Calculated properties

| formula | symmetry | functional | result |
|---|---|---|---|
| Mg3MnPd4 | P4/mmm | r²SCAN | PDOS(EF) of manganese 3d orbitals per eV per atom of Mn 0.20; PDOS(EF) of palladium 4d orbitals per eV per atom of Pd 0.11 |
| orthorhombic Ba₂Au₃P | Pmm2, no. 25 | r²SCAN | shortest Au–P bond length 2.49 Å; smallest gold–gold separation d_min 2.79 Å; shortest Ba–Au bond length 3.33 Å; shortest Ba–P bond length 3.41 Å |